First-principles data

Q: What does DFT (r2SCAN) give for MgGa9Al2 in P4/mmm?
A: The volume is 17.4 Å³/atom.

Task: estimate the DFT (r2SCAN) result for HfCo3B2 in P6/mmm.
Answer: resistivity times mean free path along worst axis 23.8 ×10⁻¹⁶ Ω m²

Q: What does r2SCAN+rVV10 give for La3BSe6 in Cmc21?
A: The distance to the next valence band is 0.09 eV.

Q: What does DFT (r2SCAN) give for CaLaZn4 in F-43m?
A: The states at the Fermi level is 0.43 per eV per atom.